Simulation summary

According to DFT-PBEsol, LaBiAl₂O₆ (space group P4₂/mcm, no. 132) (+1.5% [100] uniaxial strain) has an E(ε) − E(0) of 2.092 meV per atom and a tension-positive uniaxial stress of 4.381 GPa.

At the MACE-MPA-0+D3(BJ) (machine-learned potential) level, Zn₂SbI (space group P3m1, no. 156) shows a ΔEf of -0.17 eV per atom.

At the DFT-PBE level, Mn₂AuIn (space group P4/mmm, no. 123) ((110)-plane biaxial strain: +2%, cell clamped out of plane) shows a magnetization M of 0.00 Bohr magnetons per atom.

According to PET-OMAD-S (machine-learned potential), Al₃As₂Sb (space group Cm, no. 8) has a K0 of 60 GPa.